1. bilayer of H-MoSTe (Te-Mo-S from the bottom) on WSe2 in AbA BcB stacking, registry given bottom first, anions in caps, strained to a shared lattice constant a: rev-vdW-DF2 in Quantum ESPRESSO on VASP's geometries (remark: not checked against measurements; a Janus layer's step is sensitive to this code's pseudopotentials) electrostatic potential step Δφ across the slab (vacuum above minus below) -1369.1 mV
2. antiparallel bilayer of PtS2 on HfS2 in AbC CbA stacking, registry given bottom first, anions in caps, strained to a shared lattice constant a: rev-vdW-DF2 (remark: not checked against measurements) electrostatic potential step Δφ across the slab (vacuum above minus below) 118.9 mV
3. a stack of MoSe2, WSe2 and WSe2 (bottom to top) in AbA BcB CbC stacking, sites lettered from the bottom, anions in capitals, strained to a common lattice: HSE06-D3(BJ) on r2SCAN+rVV10 geometries (remark: not checked against measurements) electrostatic potential step Δφ across the slab (vacuum above minus below) -17.4 mV, 2D electric polarization along the upward surface normal -0.154 pC/m
4. bilayer of α-In2Se3-type Ga2S3 (fourfold side down) in AbBcA BcCaB stacking, stacking written from the bottom layer up, anion sites capitalized: HSE06-D3(BJ) on r2SCAN+rVV10 geometries (remark: not checked against measurements) electrostatic potential step Δφ across the slab (vacuum above minus below) -3302.7 mV
5. bilayer of WSSe (S-W-Se from the bottom) in AbA AcA stacking, stacking written from the bottom layer up, anion sites capitalized: rev-vdW-DF2 (remark: not checked against measurements) electrostatic potential step Δφ across the slab (vacuum above minus below) 1397.7 mV
6. monolayer SnS<sub>2</sub> on monolayer ZrS<sub>2</sub> in antiparallel AbC AcB stacking, registry given bottom first, anions in caps, strained to a shared lattice constant a: rev-vdW-DF2 (remark: not checked against measurements) electrostatic potential step Δφ across the slab (vacuum above minus below) 30.4 mV, rigid-layer shear (C) mode frequency 19.7 cm⁻¹, interlayer breathing frequency ω<sub>LB</sub> in the rigid-layer model 37.5 cm⁻¹
7. 2L InSe in the parallel AbbA BccB structure, biaxial strain of -4%, stacking sequence read from the bottom up, capital letters denote anions: rev-vdW-DF2 (remark: not checked against measurements) electrostatic potential step Δφ across the slab (vacuum above minus below) -17.0 mV, rigid-layer shear (C) mode frequency 11.8 cm⁻¹, interlayer breathing frequency ω<sub>LB</sub> in the rigid-layer model 22.7 cm⁻¹, average electrostatic potential at the top-layer atoms relative to the bottom-layer atoms -16.4 mV
8. AbbA BaC structure of the antiparallel (AP) bilayer with CdBr<sub>2</sub> above InSe, registry given bottom first, anions in caps, strained to a shared lattice constant a: optB86b-vdW (remark: not checked against measurements) electrostatic potential step Δφ across the slab (vacuum above minus below) 60.4 mV, rigid-layer shear (C) mode frequency 12.5 cm⁻¹, interlayer breathing frequency ω<sub>LB</sub> in the rigid-layer model 25.1 cm⁻¹
9. a bilayer of WSSe (S-W-Se from the bottom) on MoSSe (S-Mo-Se from the bottom) in AbA CaC stacking, sites lettered from the bottom, anions in capitals, strained to a common lattice: optB86b-vdW (remark: not checked against measurements) electrostatic potential step Δφ across the slab (vacuum above minus below) 1475.6 mV, rigid-layer shear (C) mode frequency 16.5 cm⁻¹, interlayer breathing frequency ω<sub>LB</sub> in the rigid-layer model 29.8 cm⁻¹
10. bilayer of H-WSTe (S-W-Te from the bottom) on WSe2 in AbA AbA stacking, registry given bottom first, anions in caps, strained to a shared lattice constant a: optB86b-vdW (remark: not checked against measurements) electrostatic potential step Δφ across the slab (vacuum above minus below) 1358.5 mV
11. bilayer of GaSe-type In2SSe (S-In-In-Se from the bottom) on InSe in AbbA BccB stacking, registry given bottom first, anions in caps, strained to a shared lattice constant a: HSE06-D3(BJ) on r2SCAN+rVV10 geometries (remark: not checked against measurements) electrostatic potential step Δφ across the slab (vacuum above minus below) 161.0 mV
12. parallel bilayer of ZrS2 on H-MoTe2 in AbA BcA stacking, registry given bottom first, anions in caps, strained to a shared lattice constant a: optB86b-vdW (remark: not checked against measurements; rough, as the gap is nearly or fully closed) electrostatic potential step Δφ across the slab (vacuum above minus below) -453.1 mV, rigid-layer shear (C) mode frequency 19.4 cm⁻¹, interlayer breathing frequency ω<sub>LB</sub> in the rigid-layer model 35.6 cm⁻¹
13. an antiparallel bilayer of SnSe2 on GaSe in AbbA BaC stacking, sites lettered from the bottom, anions in capitals, strained to a common lattice: optB86b-vdW (remark: not checked against measurements) electrostatic potential step Δφ across the slab (vacuum above minus below) -95.6 mV, rigid-layer shear (C) mode frequency 13.5 cm⁻¹, interlayer breathing frequency ω<sub>LB</sub> in the rigid-layer model 26.0 cm⁻¹
14. antiparallel bilayer of PtSe2 on HfSe2 midway between AbC AcB and AbC BaC stacking, registry given bottom first, anions in caps, strained to a shared lattice constant a: optB86b-vdW (remark: not checked against measurements) electrostatic potential step Δφ across the slab (vacuum above minus below) -59.5 mV
15. In<sub>2</sub>S<sub>3</sub>/In<sub>2</sub>S<sub>3</sub> bilayer with α-In<sub>2</sub>Se<sub>3</sub>-type layers, sixfold sides facing each other and stacking sequence AbBcA BaCcB, stacking written from the bottom layer up, anion sites capitalized: HSE06-D3(BJ) on r2SCAN+rVV10 geometries (remark: not checked against measurements; a layer's own planes slip at some shifts, so it may keep its form only by symmetry) electrostatic potential step Δφ across the slab (vacuum above minus below) -9.7 mV
16. untwisted double-layer WSe<sub>2</sub> with staggered AbA BcB stacking order, biaxial strain of +4%, stacking sequence read from the bottom up, capital letters denote anions: rev-vdW-DF2 (remark: not checked against measurements) electrostatic potential step Δφ across the slab (vacuum above minus below) -68.3 mV, rigid-layer shear (C) mode frequency 15.7 cm⁻¹, interlayer breathing frequency ω<sub>LB</sub> in the rigid-layer model 26.2 cm⁻¹, E<sub>VB</sub>(K) − E_(VB−1)(K) 78 meV, average electrostatic potential at the top-layer atoms relative to the bottom-layer atoms -67.6 mV